crystal; case; functional; remark; total electron-impact ionization cross section at 10 eV [Å²]; total electron-impact ionization cross section at 12 eV [Å²]; total electron-impact ionization cross section at 15 eV [Å²]; total electron-impact ionization cross section at 20 eV [Å²]; total electron-impact ionization cross section at 30 eV [Å²]; total electron-impact ionization cross section at 50 eV [Å²]
gaseous Ti(NH2)4; name: tetraamidotitanium; binary-encounter-Bethe (BEB) theory on G0W0 levels//ωB97X-D3(BJ); not checked against measurements; 0.326; 1.39; 3.37; 6.86; 11.5; 15.4
gaseous VCl3(OtBu); name: (tert-butoxo)trichlorovanadium; binary-encounter-Bethe (BEB) theory on Hartree-Fock orbitals with an ωB97M-V threshold; "not checked against measurements; its ionization threshold is unsure"; 0.0756; 0.222; 1.72; 6.79; 14.3; 21.0
gaseous Fe(OAc)2; name: bis(acetato)iron; binary-encounter-Bethe (BEB) theory on G0W0 levels//ωB97X-D3(BJ); not checked against measurements; 0.0276; 0.303; 1.58; 5.06; 10.8; 16.4
gaseous Hf(GeH3)(NMe2)3; name: tris(dimethylamido)(germyl)hafnium; binary-encounter-Bethe (BEB) theory on G0W0 levels//ωB97X-D3(BJ); not checked against measurements; 1.15; 3.19; 7.28; 15.5; 26.7; 35.0
gaseous Cu(OAc); name: (acetato)copper; binary-encounter-Bethe (BEB) theory on G0W0 levels//ωB97X-D3(BJ); not checked against measurements; 0.0502; 0.457; 1.44; 3.68; 7.07; 10.4
gaseous Ni(CO)3(N2); name: tricarbonyl(dinitrogen)nickel; binary-encounter-Bethe (BEB) theory on G0W0 levels//ωB97X-D3(BJ); not checked against measurements; 0.379; 0.883; 1.56; 3.90; 8.62; 13.4
gaseous TeBr3; name: tellurium tribromide; binary-encounter-Bethe (BEB) theory on G0W0 levels//ωB97X-D3(BJ); not checked against measurements; 0.157; 1.51; 4.86; 9.61; 15.1; 18.3
gaseous SnEtCl; name: chloro(ethyl)tin; binary-encounter-Bethe (BEB) theory on G0W0 levels//ωB97X-D3(BJ); not checked against measurements; 0.340; 1.08; 3.10; 6.64; 11.1; 14.1
gaseous RuF2(NH2); name: amidodifluororuthenium; binary-encounter-Bethe (BEB) theory on G0W0 levels//ωB97X-D3(BJ); "not checked against measurements; a ground state's spin is unsure"; 0.0665; 0.481; 1.37; 3.51; 6.68; 9.63
gaseous MgMe(NH2); name: amido(methyl)magnesium; binary-encounter-Bethe (BEB) theory on G0W0 levels//ωB97X-D3(BJ); not checked against measurements; 0.268; 0.945; 2.26; 4.54; 7.37; 9.32
gaseous RhCl(NH2); name: amidochlororhodium; binary-encounter-Bethe (BEB) theory on G0W0 levels//ωB97X-D3(BJ); "not checked against measurements; a ground state's spin is unsure"; 0.219; 1.08; 2.99; 5.87; 9.57; 12.5
gaseous Cu(NH2)2; name: diamidocopper; binary-encounter-Bethe (BEB) theory on G0W0 levels//ωB97X-D3(BJ); not checked against measurements; 0.209; 0.760; 1.82; 3.69; 6.31; 8.74
gaseous As(OEt)3; name: triethoxyarsine; binary-encounter-Bethe (BEB) theory on G0W0 levels//ωB97X-D3(BJ); not checked against measurements; 0.0349; 0.665; 2.98; 8.60; 17.2; 24.6
gaseous GaMe3(NMe3); name: trimethyl(trimethylamine)gallium; binary-encounter-Bethe (BEB) theory on G0W0 levels//ωB97X-D3(BJ); not checked against measurements; 0.328; 1.15; 3.55; 9.09; 17.1; 23.4
gaseous VO2; name: vanadium dioxide; binary-encounter-Bethe (BEB) theory on G0W0 levels//ωB97X-D3(BJ); not checked against measurements; 0.0365; 0.276; 1.26; 2.83; 4.85; 6.70
gaseous IrOBr4; name: tetrabromooxoiridium; binary-encounter-Bethe (BEB) theory on G0W0 levels//ωB97X-D3(BJ); not checked against measurements; 0.0364; 1.51; 5.06; 10.9; 18.1; 23.3